[r²SCAN+rVV10] W(110) surface with a (2×1) O overlayer at 0.5 ML occupying threefold hollow sites, etch step *W + *OH + HBr(g) → *W-Br + H2O(g) (HBr turning OH into H2O; once the site has reacted with 1 HBr), 1.13 nm² cell (remark: other bonds change too): new W–Br bond length in the product = 2.63 Å